First-principles data

| compound | space group | system | method | transition-state vanadium magnetic moment [μB] |
|---|---|---|---|---|
| niobium trialuminide (NbAl3) | I4/mmm | vanadium diffusion by exchange with a vacancy, on Al's site, paired with a vacancy of Al | optB86b-vdW on r²SCAN geometries | 0 |
| Ta2AlC | P6_3/mmc | vanadium diffusion by exchange with a vacancy, on Al's site, paired with a vacancy of Al | optB86b-vdW on r²SCAN geometries | 0 |